compound & system & functional & remark & result \\
\hline
native oxide of tungsten, modeled as amorphous WO$_3$ with 4.1 OH per nm² & reaction C5H13O3Si* + H2O → C5H14O3Si + OH* at a full inhibitor layer of trimethoxy(propyl)silane (bound by Si(nPr)(OMe)3 + H* → SiC5H13O2* + CH4O; 2.0 per nm²), simulation cell cross-section 1.46 nm² & rev-vdW-DF2//r²SCAN+rVV10 & r2SCAN+rVV10 missed its lab check on layers' densities and losses; a higher saddle may lie on the way; one patch of a glass that a learned potential made & activation barrier from the adsorbed state 1.37 eV; transition-state energy referenced to the reactants at infinite separation 1.08 eV \\
clean (111) facet of Pt & reaction HfCp(NMe2)3 → C11H22HfN3* + H* (by C-H scission; HfCp(NMe2)3 = (cyclopentadienyl)tris(dimethylamido)hafnium), simulation cell cross-section 1.07 nm² & optB88-vdW//r²SCAN+rVV10 & r2SCAN+rVV10 missed its lab check on barriers; its electronic state is in doubt & activation barrier from the adsorbed state 0.98 eV; transition-state energy referenced to the reactants at infinite separation -1.72 eV \\
α-cristobalite SiO2(101) with 4.9 Si-H per nm² & reaction Si-H* + Hf(NEtMe)4 → Si-Hf(NEtMe)3* + HNEtMe (Hf(NEtMe)4 = tetrakis(ethylmethylamido)hafnium), 1.63 nm² cell & HSE06-D3(BJ)//r²SCAN+rVV10 & r2SCAN+rVV10 missed its lab check on barriers & activation barrier from the adsorbed state 1.33 eV; transition-state energy referenced to the reactants at infinite separation 0.47 eV \\
β-Si$_3$N$_4$(0001) functionalized with Si-H (6.0 nm⁻²) and NH (6.0 nm⁻²) & reaction N-H* + Ru(EtCp)2 → N-Ru(EtCp)* + EtCpH (Ru(EtCp)2 = bis(ethylcyclopentadienyl)ruthenium), simulation cell cross-section 1.50 nm² & rev-vdW-DF2//r²SCAN+rVV10 & r2SCAN+rVV10 missed its lab check on barriers & activation barrier from the adsorbed state 2.96 eV; transition-state energy referenced to the reactants at infinite separation 2.27 eV \\
surface-hydroxylated ($\bar{1}$11)-oriented monoclinic HfO$_2$ carrying 2.3 terminally bound and 2.3 bridged OH per nm² & reaction O-H* + HfCp(NMe2)3 → O-Hf(NMe2)3* + CpH (HfCp(NMe2)3 = (cyclopentadienyl)tris(dimethylamido)hafnium), simulation cell cross-section 1.31 nm² & HSE06-D3(BJ)//r²SCAN+rVV10 & r2SCAN+rVV10 missed its lab check on barriers; a lower path may exist & activation barrier from the adsorbed state 1.05 eV; transition-state energy referenced to the reactants at infinite separation -0.60 eV \\
TiN(111) with NH adsorbed at full coverage in the would-be N positions of the next layer & reaction N-H* + MoOCl4 → N-MoOCl3* + HCl, simulation cell cross-section 0.93 nm² & optB88-vdW//r²SCAN+rVV10 & r2SCAN+rVV10 missed its lab check on barriers; crowded by its periodic images; its electronic state is in doubt; the adsorbed molecule is an ion; the path was followed in a higher electronic state; the saddle may be that of another motion & activation barrier from the adsorbed state 2.16 eV \\
Cl-terminated Si(100)-(2×1), one Cl per surface dimer atom & reaction Cl* + HfCp(NMe2)3 → NMe2* + Hf(C5H5)Cl(NMe2)2 (HfCp(NMe2)3 = (cyclopentadienyl)tris(dimethylamido)hafnium), simulation cell cross-section 1.18 nm² & r²SCAN+rVV10 & this method missed its lab check on barriers; a lower path may exist; an electron probably moves on adsorption & activation barrier from the adsorbed state 1.29 eV \\
disordered RuO2 layer on Ru(0001), with 3.8 OH per nm² (a model of ruthenium's native oxide) & reaction C5H7O2* + H* → Hacac at a full inhibitor layer of acetylacetone (enol) (bound by Hacac + OH* → C5H7O2* + H2O; 2.5 per nm²), 1.57 nm² cell & RPBE//r²SCAN+rVV10 & r2SCAN+rVV10 missed its lab check on layers' densities and losses; a higher saddle may lie on the way; a structure isn't fully relaxed; its electronic state is in doubt; one patch of a glass that a learned potential made; other bonds change too & activation energy barrier 2.22 eV \\
Si0.5Ge0.5(100)-(2×1), with one H on each dimer atom & reaction Ge-H* + MoCl5 → Ge-Cl* + MoHCl4, 1.22 nm² cell & rev-vdW-DF2//r²SCAN+rVV10 & r2SCAN+rVV10 missed its lab check on barriers; one random arrangement of the alloy & activation barrier from the adsorbed state 0.59 eV; transition-state energy referenced to the reactants at infinite separation -0.21 eV \\
clean c-TaN(100), distorted & reaction MoO2Br2 → MoO2Br* + Br*, simulation cell cross-section 1.54 nm² & RPBE//r²SCAN+rVV10 & r2SCAN+rVV10 missed its lab check on barriers; a structure isn't fully relaxed; its electronic state is in doubt; other bonds change too; the ideal slab's distortion is peculiar to this cell & activation barrier from the adsorbed state 0.35 eV; transition-state energy referenced to the reactants at infinite separation -3.63 eV \\
bare Cu(111) & reaction CoCp(CO)2 → C7H4CoO2* + H* (by C-H scission; CoCp(CO)2 = dicarbonyl(cyclopentadienyl)cobalt), 0.88 nm² cell & RPBE//r²SCAN+rVV10 & r2SCAN+rVV10 missed its lab check on barriers; a structure isn't fully relaxed & activation barrier from the adsorbed state 1.55 eV \\
clean (0001) facet of Ru & reaction Rh(acac)3 → C15H20O6Rh* + H* (by C-H scission; Rh(acac)3 = tris(acetylacetonato)rhodium), simulation cell cross-section 1.57 nm² & rev-vdW-DF2//r²SCAN+rVV10 & r2SCAN+rVV10 missed its lab check on barriers; crowded by its periodic images; the adsorbed molecule has a nearly broken bond & activation barrier from the adsorbed state 0.87 eV \\
hexagonal La$_2$O$_3$(0001) surface with a hydroxyl density of 10.0 OH/nm² & reaction Ru(tmm)(CO)3 → RuC7H6O3* (in which the surface's O-H bond parts; Ru(tmm)(CO)3 = tricarbonyl(trimethylenemethane)ruthenium), simulation cell cross-section 1.20 nm² & HSE06-D3(BJ)//r²SCAN+rVV10 & r2SCAN+rVV10 missed its lab check on barriers; includes a rearrangement of the surface; the slab has a lower form; the surface has many forms, and lower ones may exist & activation barrier from the adsorbed state 0.71 eV \\
bare Mo(110) & reaction [C6H6N]* + MoF6 → F* + [C6H6N]MoF5* at a full inhibitor layer of aniline (bound by aniline → C6H6N* + ½ H2; 2.6 per nm²), 1.54 nm² cell & r²SCAN+rVV10 & not checked against measurements; the adsorbed precursor is ionized, so this holds only at about one per cell & activation barrier from the adsorbed state 0.70 eV \\
hydroxylated monoclinic ZrO2(-111), with 4.5 bridging OH per nm², carrying the product of Ru(dmbd)(CO)3 → Ru(dmbd)(CO)2* + CO & reaction Ru(dmbd)(CO)2* + H2 → RuH(CO)2(dmbd·H)*, simulation cell cross-section 1.33 nm² & r²SCAN+rVV10 & not checked against measurements; an unconfirmed saddle & activation barrier from the adsorbed state 1.36 eV; transition-state energy referenced to the reactants at infinite separation 1.16 eV \\
amorphous Al2O3 with 7.2 OH per nm² & reaction O-H* + MoO2(acac)2 → O-MoO2(acac)* + Hacac (MoO2(acac)2 = bis(acetylacetonato)dioxomolybdenum) at a full inhibitor layer of aniline (bound by aniline + OH* → C6H6N* + H2O; 4.5 per nm²), 1.11 nm² cell & optB88-vdW//r²SCAN+rVV10 & not checked against measurements; a surface atom is drawn up, over an unknown barrier; crowded by its periodic images; from a constrained structure, not a true saddle; one patch of a glass that a learned potential made; the slab has a lower form & activation barrier from the adsorbed state 5.33 eV \\
clean (110) facet of W & reaction Ru(tmm)(CO)3 → C7H5O3Ru* + H* (by C-H scission; Ru(tmm)(CO)3 = tricarbonyl(trimethylenemethane)ruthenium) at a full inhibitor layer of acetylacetone (enol) (bound by Hacac → C5H7O2* + ½ H2; 2.7 per nm²), simulation cell cross-section 1.48 nm² & optB88-vdW//r²SCAN+rVV10 & not checked against measurements; an unconfirmed saddle; the top may be a constrained point on the way into the layer & activation barrier from the adsorbed state 2.72 eV \\
clean (0001) facet of Co & reaction HfCpCl3 → Hf(C5H5)Cl2* + Cl* (HfCpCl3 = trichloro(cyclopentadienyl)hafnium), simulation cell cross-section 0.84 nm² & r²SCAN+rVV10 & this method missed its lab check on barriers & activation barrier from the adsorbed state 0.16 eV; transition-state energy referenced to the reactants at infinite separation -2.02 eV \\
pristine C54-TiSi$_2$(001) & reaction C2H5O* + H2 → EtOH + H* at a full inhibitor layer of ethanol (bound by EtOH → C2H5O* + H*; 5.1 per nm²), simulation cell cross-section 1.57 nm² & RPBE//r²SCAN+rVV10 & r2SCAN+rVV10 missed its lab check on layers' densities and losses; the reference surface relaxed to a lower form; the slab has a lower form; the surface rearranged as it relaxed & activation barrier from the adsorbed state 0.89 eV; transition-state energy referenced to the reactants at infinite separation 0.93 eV \\
Cu$_2$O(100) with 5.6 bridging OH/nm² (model of native copper oxide) & reaction O-H* + MoO2(acac)2 → O-MoO2(acac)* + Hacac (MoO2(acac)2 = bis(acetylacetonato)dioxomolybdenum), simulation cell cross-section 1.43 nm² & r²SCAN+rVV10 & this method missed its lab check on barriers; a lower path may exist; crowded by its periodic images; the saddle covers only part of the step & activation barrier from the adsorbed state 0.72 eV; transition-state energy referenced to the reactants at infinite separation -0.97 eV \\
H-terminated Ge(100)-(2×1), one H per surface dimer atom & reaction Ge-H* + MoO2Cl2 → Ge-Cl* + MoHO2Cl, simulation cell cross-section 1.28 nm² & r²SCAN+rVV10 & this method missed its lab check on barriers & activation barrier from the adsorbed state 0.89 eV; transition-state energy referenced to the reactants at infinite separation 0.41 eV \\